Relaxed structures from a DFT study of interstitial H at the Al core of the 30° Shockley partial in AlAs (F-43m)

They can include metastable forms and reference structures, such as a clean host or a free molecule. Learned potentials proposed many of the starting structures, and made any amorphous part.

The defect in the dipole's cell (Al288As288H, charge -1), relaxed in r2SCAN:
577
Lattice="21.4726 -19.6914 0.9582 20.3661 19.6914 -0.876 0 0 16.0645" pbc="T T T"
As 12.515 9.413 -0.38
Al 14.85 10.223 -0.256
Al 28.777 10.281 -0.307
As 17.213 6.136 -0.209
As 24.19 6.142 -0.176
Al 19.536 6.951 -0.175
Al 26.498 6.972 -0.231
As 19.519 9.412 -0.187
As 26.474 9.426 -0.23
Al 21.84 10.234 -0.179
As 14.878 12.69 -0.229
Al 17.213 13.505 -0.151
Al 24.173 13.523 -0.169
Al 24.251 3.686 -0.123
As 21.852 12.693 -0.141
As 17.276 15.966 -0.06
As 24.218 15.98 -0.09
Al 15.084 0.403 0.032
Al 19.614 16.802 -0.034
As 12.783 -0.418 0.099
Al 26.903 -2.869 0.217
Al 12.935 -2.865 0.265
As 31.688 -3.607 0.365
Al 10.694 -6.102 0.473
Al 31.67 -6.1 0.471
As 10.634 -3.644 0.479
As 8.401 -6.969 0.604
Al 6.177 -2.876 0.726
Al 34.044 -2.862 0.817
As 6.36 -0.418 0.863
Al 4.066 0.415 0.952
As 41.252 -0.425 1.083
Al 38.968 0.415 1.139
As 34.256 -0.403 1.214
As 4.254 2.877 1.207
Al 6.614 3.675 1.274
As 6.659 6.145 1.369
Al 34.572 3.769 1.463
As 34.59 6.209 1.507
Al 9.007 6.923 1.545
As 32.243 3.064 1.627
Al 11.347 10.254 1.606
As 11.402 2.793 1.663
As 13.697 6.119 1.705
Al 29.952 7.029 1.658
As 29.94 9.47 1.679
Al 13.727 3.646 1.78
Al 27.707 3.703 1.818
As 20.708 6.136 1.84
As 27.662 6.158 1.771
Al 16.026 6.941 1.785
Al 23.022 6.957 1.831
As 16.021 9.407 1.763
As 22.998 9.413 1.825
Al 18.349 10.225 1.819
Al 25.312 10.239 1.788
As 25.312 12.691 1.828
As 30.068 -0.438 1.921
Al 32.197 0.678 1.915
As 18.456 2.861 1.883
As 25.415 2.863 1.89
Al 20.768 3.678 1.897
As 18.371 12.688 1.857
Al 20.698 13.513 1.875
Al 23.083 16.814 1.94
As 16.297 -0.417 2.04
As 23.258 -0.422 2.033
Al 18.593 0.405 2.019
Al 25.555 0.408 2
As 20.753 15.973 1.962
Al 11.591 0.35 2.131
As 18.757 -16.815 2.21
Al 21.08 -15.987 2.174
As 21.146 -13.526 2.249
Al 21.141 -6.148 2.246
As 21.082 -3.692 2.172
Al 16.414 -2.871 2.186
Al 23.395 -2.877 2.178
Al 16.537 -12.68 2.305
Al 23.473 -12.708 2.258
As 16.535 -10.23 2.327
As 23.494 -10.245 2.282
Al 18.85 -9.417 2.283
Al 25.824 -9.438 2.325
As 18.826 -6.963 2.261
As 25.815 -6.973 2.294
Al 14.173 -6.145 2.331
As 14.117 -3.697 2.265
As 28.099 -3.692 2.268
Al 30.425 -2.857 2.306
Al 11.888 -9.409 2.44
Al 28.143 -6.157 2.364
As 30.497 -10.282 2.464
As 11.864 -6.961 2.451
As 32.841 -6.952 2.512
Al 7.256 -6.165 2.638
Al 9.563 -2.843 2.599
Al 35.185 -6.171 2.727
As 7.272 -3.726 2.718
As 35.239 -3.702 2.817
Al 37.598 -2.894 2.913
As 2.874 -0.412 2.95
Al 7.491 0.404 2.931
Al 0.578 0.416 3.018
As 37.798 -0.434 3.124
As 9.648 -0.523 3.242
Al 35.522 0.406 3.225
As 7.768 2.856 3.298
As 35.665 2.874 3.443
Al 33.436 7.016 3.531
H 32.233 0.695 3.597
Al 10.153 3.572 3.601
As 10.173 6.069 3.586
As 12.512 9.408 3.637
Al 31.112 3.835 3.672
As 31.107 6.26 3.661
Al 12.5 6.924 3.688
Al 28.778 10.257 3.707
As 14.951 2.843 3.819
As 28.868 2.876 3.824
As 17.212 6.133 3.807
As 24.189 6.139 3.838
Al 19.535 6.949 3.842
Al 26.496 6.969 3.784
As 19.516 9.408 3.829
As 26.471 9.42 3.785
Al 14.845 10.223 3.76
Al 21.837 10.231 3.837
As 14.871 12.694 3.789
Al 24.166 13.517 3.849
As 21.945 2.858 3.914
Al 17.267 3.673 3.873
Al 24.247 3.684 3.891
As 21.847 12.689 3.875
Al 17.207 13.506 3.866
As 24.203 15.975 3.933
As 19.788 -0.418 4.031
As 26.693 -0.425 4.041
Al 22.083 0.403 4.023
Al 28.972 0.413 3.955
As 17.264 15.969 3.962
Al 19.602 16.805 3.981
As 12.896 -0.443 4.133
Al 15.167 0.389 4.064
As 22.225 -16.812 4.173
Al 17.615 -15.985 4.232
Al 24.565 -15.992 4.18
As 17.602 -3.694 4.191
As 24.579 -3.699 4.208
Al 19.905 -2.873 4.166
Al 26.897 -2.877 4.245
As 17.672 -13.524 4.299
As 24.631 -13.527 4.265
Al 19.992 -12.703 4.263
Al 26.97 -12.72 4.33
As 20.006 -10.243 4.288
As 26.997 -10.249 4.347
Al 15.374 -9.418 4.343
Al 22.328 -9.428 4.286
As 15.351 -6.97 4.324
As 22.311 -6.968 4.262
Al 24.634 -6.159 4.288
Al 17.658 -6.147 4.266
Al 12.977 -2.891 4.297
As 13.063 -10.236 4.422
Al 29.333 -9.438 4.449
As 29.344 -6.954 4.398
As 31.701 -3.6 4.386
Al 10.732 -6.204 4.511
Al 31.674 -6.099 4.488
As 10.709 -3.777 4.546
As 8.409 -6.994 4.622
Al 6.155 -2.873 4.75
Al 34.077 -2.879 4.833
As 6.274 -0.41 4.917
Al 4.002 0.421 4.998
As 41.225 -0.42 5.088
Al 38.931 0.414 5.163
As 4.238 2.881 5.235
As 34.415 -0.451 5.258
Al 32.288 0.673 5.273
Al 6.598 3.679 5.299
As 6.653 6.146 5.394
Al 34.588 3.773 5.481
As 34.595 6.212 5.523
Al 9.003 6.92 5.561
Al 11.345 10.252 5.621
As 11.385 2.757 5.672
As 32.275 3.048 5.664
As 13.689 6.1 5.719
Al 29.945 7.024 5.691
As 29.94 9.459 5.7
Al 13.722 3.622 5.791
Al 27.697 3.701 5.827
As 27.656 6.154 5.785
Al 16.02 6.931 5.799
Al 23.024 6.953 5.847
As 16.016 9.399 5.777
As 22.994 9.407 5.841
Al 18.345 10.219 5.834
Al 25.308 10.226 5.805
As 25.3 12.676 5.844
As 18.468 2.861 5.896
As 25.406 2.861 5.904
Al 20.777 3.679 5.914
As 20.71 6.135 5.855
As 18.365 12.681 5.87
Al 20.69 13.508 5.891
As 30.218 -0.39 5.972
Al 18.649 0.408 6.038
Al 25.525 0.406 6.03
As 20.738 15.967 5.976
Al 23.061 16.81 5.957
As 16.375 -0.428 6.057
As 23.236 -0.425 6.052
Al 11.597 0.311 6.102
As 18.745 -16.815 6.228
Al 21.071 -15.986 6.19
As 21.079 -3.693 6.189
Al 16.452 -2.882 6.203
Al 23.391 -2.879 6.196
As 21.141 -13.524 6.265
Al 16.54 -12.679 6.322
Al 23.47 -12.706 6.274
As 16.535 -10.23 6.344
As 23.493 -10.243 6.299
Al 18.849 -9.417 6.299
Al 25.825 -9.434 6.346
As 18.825 -6.963 6.277
As 25.82 -6.966 6.313
Al 14.198 -6.175 6.348
Al 21.139 -6.149 6.262
As 14.166 -3.728 6.28
As 28.117 -3.674 6.287
Al 30.449 -2.835 6.334
Al 28.149 -6.145 6.383
As 30.495 -10.285 6.481
Al 11.908 -9.476 6.459
As 11.912 -7.051 6.467
As 32.837 -6.953 6.53
Al 7.246 -6.2 6.648
Al 9.562 -3.023 6.609
As 7.239 -3.761 6.734
Al 35.18 -6.17 6.752
As 35.226 -3.703 6.858
Al 37.582 -2.887 6.937
As 2.818 -0.417 6.975
Al 0.541 0.421 7.03
Al 7.345 0.406 6.997
As 9.534 -0.625 7.224
As 37.762 -0.424 7.165
Al 35.48 0.44 7.311
As 7.772 2.838 7.316
As 35.662 2.899 7.478
Al 10.168 3.566 7.619
As 10.172 6.062 7.6
Al 33.436 6.994 7.561
Al 31.1 3.785 7.695
As 31.111 6.223 7.674
Al 12.502 6.922 7.701
As 12.51 9.405 7.651
Al 28.774 10.249 7.724
As 14.963 2.846 7.828
As 28.844 2.889 7.835
As 17.215 6.135 7.82
Al 26.496 6.959 7.806
As 19.515 9.409 7.845
As 26.469 9.41 7.802
Al 14.845 10.217 7.775
As 14.873 12.685 7.803
Al 28.996 0.443 7.947
As 21.95 2.858 7.934
Al 17.278 3.676 7.883
Al 24.253 3.682 7.914
As 24.188 6.137 7.856
Al 19.537 6.95 7.856
Al 21.835 10.228 7.853
As 21.84 12.686 7.891
Al 17.206 13.501 7.88
Al 24.158 13.51 7.864
As 24.183 15.966 7.946
As 26.711 -0.417 8.035
Al 15.213 0.395 8.038
As 17.264 15.962 7.972
Al 19.596 16.801 7.997
As 12.962 -0.464 8.06
As 19.796 -0.418 8.069
Al 22.088 0.403 8.055
As 22.214 -16.809 8.191
Al 24.553 -15.985 8.204
As 17.613 -3.698 8.22
As 24.58 -3.694 8.224
Al 19.913 -2.874 8.19
Al 17.611 -15.979 8.256
As 17.67 -13.519 8.32
As 24.625 -13.522 8.284
Al 19.989 -12.7 8.282
As 20.004 -10.24 8.306
Al 22.326 -9.425 8.303
As 22.31 -6.965 8.279
Al 17.664 -6.152 8.29
Al 24.633 -6.155 8.305
Al 13.013 -2.918 8.289
Al 26.9 -2.868 8.259
Al 26.968 -12.727 8.357
As 26.995 -10.254 8.368
Al 15.375 -9.428 8.367
As 15.358 -6.979 8.354
As 29.34 -6.958 8.415
As 31.693 -3.606 8.411
As 13.068 -10.259 8.459
Al 29.33 -9.44 8.466
Al 10.755 -6.304 8.496
Al 31.669 -6.098 8.507
As 10.78 -3.9 8.502
As 8.407 -7.007 8.634
Al 6.127 -2.882 8.766
Al 34.049 -2.825 8.861
As 6.177 -0.42 8.972
Al 3.929 0.43 9.021
As 41.225 -0.426 9.105
Al 38.948 0.414 9.168
As 34.207 -0.376 9.253
As 4.233 2.882 9.252
Al 6.612 3.646 9.334
As 6.657 6.122 9.416
Al 34.545 3.76 9.519
As 34.587 6.203 9.558
Al 9.003 6.913 9.579
Al 11.344 10.252 9.637
As 11.44 2.799 9.685
As 32.236 3.026 9.673
As 13.706 6.128 9.732
Al 29.95 7.021 9.698
As 29.941 9.457 9.713
As 9.602 -0.632 9.809
Al 13.758 3.66 9.803
As 27.661 6.149 9.806
Al 16.034 6.945 9.815
As 16.021 9.409 9.795
Al 25.312 10.232 9.819
As 18.464 2.862 9.913
As 25.416 2.861 9.927
Al 20.774 3.679 9.929
Al 27.713 3.692 9.869
As 20.71 6.136 9.871
Al 23.024 6.955 9.864
As 22.997 9.41 9.856
Al 18.349 10.224 9.852
As 18.364 12.685 9.889
As 25.309 12.683 9.854
Al 20.688 13.508 9.909
As 30.081 -0.43 9.957
Al 11.805 0.369 10.034
Al 25.553 0.405 10.044
As 20.73 15.967 9.994
Al 23.052 16.806 9.974
As 16.343 -0.421 10.081
As 23.255 -0.422 10.076
Al 18.627 0.408 10.06
As 18.746 -16.815 10.245
Al 21.066 -15.982 10.209
As 21.082 -3.691 10.213
Al 16.449 -2.875 10.222
Al 23.395 -2.877 10.215
As 21.139 -13.522 10.282
Al 16.531 -12.683 10.345
Al 23.466 -12.704 10.293
As 23.49 -10.243 10.316
Al 18.848 -9.418 10.32
As 18.826 -6.962 10.303
As 25.811 -6.973 10.329
Al 21.14 -6.148 10.283
As 14.162 -3.718 10.304
As 28.095 -3.694 10.304
Al 30.414 -2.838 10.342
Al 32.211 0.673 10.334
As 16.533 -10.231 10.371
Al 25.82 -9.437 10.363
Al 14.194 -6.169 10.366
Al 28.138 -6.156 10.399
As 30.495 -10.29 10.496
Al 11.908 -9.47 10.488
As 11.908 -7.043 10.503
As 32.839 -6.954 10.545
Al 9.597 -3.02 10.456
Al 7.255 -6.183 10.66
As 7.266 -3.739 10.731
Al 35.182 -6.168 10.759
As 35.238 -3.703 10.849
Al 37.593 -2.89 10.948
Al 7.551 0.333 10.934
As 2.777 -0.422 10.999
Al 0.511 0.423 11.059
As 37.805 -0.434 11.159
Al 35.511 0.374 11.252
As 7.831 2.788 11.327
As 35.661 2.854 11.481
Al 10.2 3.569 11.642
As 10.183 6.065 11.613
Al 33.431 7.021 11.584
Al 31.139 3.838 11.712
As 31.103 6.268 11.701
Al 12.509 6.93 11.718
As 12.514 9.412 11.667
Al 28.779 10.261 11.736
As 14.96 2.858 11.848
As 17.217 6.138 11.838
Al 26.498 6.97 11.818
As 26.473 9.421 11.817
Al 14.848 10.226 11.792
As 14.871 12.696 11.82
As 21.944 2.859 11.95
As 28.888 2.866 11.86
Al 17.277 3.678 11.902
Al 24.248 3.683 11.926
As 24.19 6.139 11.872
Al 19.539 6.951 11.873
As 19.518 9.41 11.861
Al 21.839 10.231 11.869
As 21.847 12.689 11.905
Al 17.206 13.507 11.9
Al 24.165 13.517 11.876
As 24.202 15.971 11.95
Al 28.99 0.389 12
As 17.262 15.969 11.996
Al 19.598 16.804 12.02
As 12.879 -0.435 12.112
As 19.779 -0.415 12.089
As 26.693 -0.421 12.079
Al 15.153 0.403 12.059
Al 22.077 0.404 12.069
As 22.211 -16.808 12.207
Al 24.552 -15.984 12.221
As 17.601 -3.688 12.245
As 24.576 -3.698 12.244
Al 19.905 -2.87 12.209
Al 17.599 -15.991 12.268
As 17.67 -13.528 12.336
As 24.625 -13.521 12.3
Al 19.987 -12.704 12.299
As 20.004 -10.244 12.324
Al 22.325 -9.428 12.322
As 22.309 -6.968 12.298
Al 24.632 -6.157 12.323
Al 17.657 -6.143 12.31
Al 12.98 -2.89 12.294
Al 26.894 -2.871 12.278
Al 26.97 -12.729 12.371
As 26.998 -10.255 12.381
Al 15.373 -9.412 12.388
As 15.349 -6.962 12.379
As 29.344 -6.956 12.428
As 31.703 -3.594 12.413
As 13.063 -10.23 12.495
Al 29.333 -9.439 12.481
Al 10.734 -6.202 12.498
Al 31.672 -6.09 12.518
As 10.716 -3.772 12.485
As 8.411 -6.99 12.646
Al 6.15 -2.866 12.773
Al 34.08 -2.859 12.859
As 6.235 -0.407 12.9
Al 32.276 0.674 12.925
Al 3.972 0.424 12.988
As 41.216 -0.423 13.147
Al 38.925 0.411 13.204
As 34.407 -0.446 13.291
As 4.249 2.877 13.255
Al 6.632 3.631 13.329
As 6.665 6.114 13.418
Al 34.567 3.767 13.505
As 34.597 6.209 13.564
Al 9.007 6.914 13.59
As 11.435 2.807 13.712
As 32.279 3.004 13.689
Al 29.947 7.042 13.721
As 29.937 9.481 13.738
Al 11.345 10.253 13.652
As 9.458 -0.552 13.775
Al 13.747 3.663 13.825
Al 27.707 3.701 13.847
As 13.706 6.132 13.75
As 27.66 6.159 13.819
Al 16.033 6.948 13.832
As 16.024 9.412 13.809
Al 25.312 10.237 13.835
As 18.458 2.863 13.933
As 25.412 2.865 13.938
Al 20.771 3.678 13.948
As 20.71 6.136 13.889
Al 23.024 6.956 13.88
As 22.998 9.412 13.873
Al 18.353 10.227 13.867
As 18.373 12.688 13.903
As 25.309 12.688 13.87
Al 20.699 13.513 13.923
As 30.275 -0.363 14.001
As 20.754 15.972 14.007
Al 23.083 16.812 13.985
As 16.29 -0.41 14.107
As 23.235 -0.423 14.093
Al 11.636 0.355 14.086
Al 18.592 0.407 14.079
Al 25.525 0.408 14.061
Al 21.066 -15.986 14.226
As 21.078 -3.692 14.229
Al 16.418 -2.865 14.241
Al 23.389 -2.877 14.231
As 18.743 -16.817 14.259
As 21.141 -13.525 14.299
Al 23.469 -12.705 14.31
As 23.495 -10.242 14.331
Al 18.849 -9.415 14.336
As 18.824 -6.961 14.317
As 25.822 -6.965 14.343
Al 21.138 -6.148 14.298
As 14.12 -3.687 14.326
As 28.122 -3.673 14.314
Al 30.444 -2.8 14.344
Al 16.538 -12.678 14.356
As 16.536 -10.227 14.384
Al 25.825 -9.431 14.375
Al 14.173 -6.138 14.386
Al 28.151 -6.142 14.411
As 30.497 -10.29 14.51
Al 11.889 -9.405 14.508
As 11.867 -6.958 14.526
Al 9.545 -2.851 14.473
As 32.837 -6.953 14.559
Al 7.253 -6.171 14.672
As 7.265 -3.735 14.741
Al 35.181 -6.171 14.783
As 35.23 -3.705 14.882
Al 7.549 0.373 14.906
Al 37.584 -2.887 14.972
As 2.859 -0.416 15.01
Al 0.572 0.417 15.072
As 37.77 -0.426 15.211
Al 35.489 0.442 15.305
As 7.81 2.821 15.353
As 35.668 2.895 15.497
As 10.18 6.077 15.632
Al 33.43 7.019 15.583
Al 10.182 3.584 15.651
Al 31.106 3.789 15.679
As 31.112 6.229 15.702
Al 12.507 6.931 15.736
Al 29.004 0.442 15.934
As 14.947 2.858 15.869
As 28.85 2.892 15.863
Al 17.267 3.675 15.922
As 21.946 2.86 15.967
As 19.772 -0.417 16.096
As 26.72 -0.416 16.063
Al 22.071 0.404 16.084
As 22.225 -16.811 16.218
Al 24.566 -15.991 16.227
Al 19.897 -2.871 16.222
Al 17.616 -15.981 16.286
As 24.632 -13.527 16.313
Al 19.993 -12.701 16.315
As 20.009 -10.242 16.338
Al 22.329 -9.426 16.336
As 22.314 -6.966 16.311
Al 24.637 -6.155 16.335
Al 17.651 -6.143 16.321
As 17.591 -3.689 16.252
As 24.584 -3.694 16.255
As 17.675 -13.521 16.35
Al 26.974 -12.728 16.372
As 26.998 -10.255 16.391
Al 15.369 -9.411 16.397
As 15.342 -6.96 16.384
As 29.342 -6.958 16.444
As 13.056 -10.226 16.491
Al 29.333 -9.441 16.495
